Calculated properties

Mo substituting for Al at the Σ5 (310)[001] symmetric tilt grain boundary in IrAl with the CsCl structure, replacing Al at the most compressed boundary site, coverage of one solute atom per 0.85 nm² / r²SCAN (remark: not checked against measurements) / segregation energy from substitutional solution in the IrAl bulk (negative when the solute is bound) -0.60 eV